When the reaction Ru(chd)(CO)3* + O* → Ru(cyclo[CH2CHCHCHCHCH])(CO)3* + OH* on Ru(10-15) (chd: 1,3-cyclohexadiene) is calculated with optB88-vdW//rev-vdW-DF2 (remark: this method puts whole depositions too far uphill), the ΔE_rxn (species adsorbed separately) is -0.80 eV.
When the loss of one H atom from adsorbed CCHCHCHCHO to the Rh(211) surface, leaving CCHCHCHCO* and H* is calculated with r2SCAN+rVV10//rev-vdW-DF2 (remark: not checked against measurements; the slab's lower magnetic state isn't used), the ΔE_rxn (species adsorbed separately) is -0.31 eV.
When the reaction [C6H17N2Si]* + Mo(PhEt)2 → [C6H17N2Si]Mo(PhEt)* + PhEt (Mo(PhEt)2 = bis(ethylbenzene)molybdenum) at a full inhibitor layer of bis(dimethylamino)dimethylsilane (bound by SiMe2(NMe2)2 → SiC6H17N2* + ½ H2; 2.0 per nm²) on bare Mo(110) surface (surface cell area 1.54 nm²) is calculated with r2SCAN+rVV10 (remark: not checked against measurements; a structure isn't fully relaxed), the reaction energy from the separated reactants to the separated products is 2.33 eV.
When the reaction GeCl4 → GeCl3* + Cl* on dried amorphous SiO2 with 1.4 × 10¹⁴ free OH/cm² and strained, exposed surface Si (surface cell area 1.45 nm²) is calculated with rev-vdW-DF2//r2SCAN+rVV10 (remark: not checked against measurements; one patch of a glass that a learned potential made; the slab has a lower form), the reaction energy before product desorption, relative to the separated reactants is -0.83 eV.